We ran HSE06 hybrid DFT on CoRh3Sb4P4 in P1 and found that its theoretical Eg^dir is 0.717 eV.

We ran r2SCAN+D3(BJ) on C4H9P7 in P21/m and found that its mass per unit volume is 1.647 g/cm^3, its average nearest-neighbor distance is 1.386 Å, its lattice constant a is 8.516 Å, its lattice parameter b is 5.462 Å, its c is 12.03 Å and its conventional unit cell angle β is 99.23 degrees.